First-principles data

niobium
functional: RPBE
electronic DOS in a window of about ±0.2 eV centered on the Fermi energy: 1.470 states/eV per atom
average electron speed at the Fermi level: 5.762 10⁵ m/s

Zr2AgNi (P4/mmm)
functional: r2SCAN meta-GGA
electronic DOS in a window of about ±0.2 eV centered on the Fermi energy: 1.040 states/eV per atom
average electron speed at the Fermi level: 4.105 10⁵ m/s

Sr2TiFeO6 (Fm-3m)
functional: DFT-LDA
remark: doubtful
electronic DOS in a window of about ±0.2 eV centered on the Fermi energy: 0.349 states/eV per atom
spin polarization around the Fermi energy: -89.22 %
largest atomic spin magnetic moment: 1.710 μ_B

Mg7Ti (Fm-3m)
functional: WC
electronic DOS in a window of about ±0.2 eV centered on the Fermi energy: 0.598 states/eV per atom
spin polarization around the Fermi energy: -41.64 %
largest atomic spin magnetic moment: 1.182 μ_B

Heusler ZrCu2Al (Fm-3m)
functional: GGA-PBE
electronic DOS in a window of about ±0.2 eV centered on the Fermi energy: 0.325 states/eV per atom
average electron speed at the Fermi level: 6.980 10⁵ m/s
G_Hill: 46.63 GPa
polycrystalline Young's modulus (Hill): 124.7 GPa
stiffness matrix element C11: 167.8 GPa
stiffness matrix element C12: 108.0 GPa

PtAuGe2 (Pnnm), at the lattice parameters of PtCuGe2
functional: GGA-PBE
electronic DOS in a window of about ±0.2 eV centered on the Fermi energy: 0.387 states/eV per atom

IrNi3GeSi3 (Pm)
functional: SCAN
electronic DOS in a window of about ±0.2 eV centered on the Fermi energy: 0.255 states/eV per atom

CsCl-type ZrRu
functional: GGA-PBEsol
electronic DOS in a window of about ±0.2 eV centered on the Fermi energy: 0.298 states/eV per atom

Hf4C3N (Pm-3m)
functional: r2SCAN meta-GGA
electronic DOS in a window of about ±0.2 eV centered on the Fermi energy: 0.151 states/eV per atom

dhcp Al (P63/mmc), +1.5% shear strain between [1-100] and [11-20]
functional: r2SCAN meta-GGA
electronic DOS in a window of about ±0.2 eV centered on the Fermi energy: 0.364 states/eV per atom
average electron speed at the Fermi level: 13.55 10⁵ m/s
E_strain: 0.732 meV/atom
τ: 0.755 GPa

Hf2Si2PI (P4mm)
functional: WC
remark: doubtful
electronic DOS in a window of about ±0.2 eV centered on the Fermi energy: 0.196 states/eV per atom

Sr2MgReO6 (Fm-3m)
functional: GGA-PBEsol
electronic DOS in a window of about ±0.2 eV centered on the Fermi energy: 0.398 states/eV per atom
spin polarization around the Fermi energy: 56.67 %
largest atomic spin magnetic moment: 0.639 μ_B

TaW2Si6 (C2/m)
functional: DFT-LDA
electronic DOS in a window of about ±0.2 eV centered on the Fermi energy: 0.243 states/eV per atom

tetragonal WSi2 (I4/mmm), -0.75% biaxial strain in the (100) plane
functional: LDA+SOC
electronic DOS in a window of about ±0.2 eV centered on the Fermi energy: 0.090 states/eV per atom

Fe2Pt2Ni3 (I4/mmm)
functional: GGA-PBE
electronic DOS in a window of about ±0.2 eV centered on the Fermi energy: 1.245 states/eV per atom
spin polarization around the Fermi energy: -66.61 %
largest atomic spin magnetic moment: 2.785 μ_B

L12 scandium trialuminide (Pm-3m)
functional: DFT-LDA
electronic DOS in a window of about ±0.2 eV centered on the Fermi energy: 0.303 states/eV per atom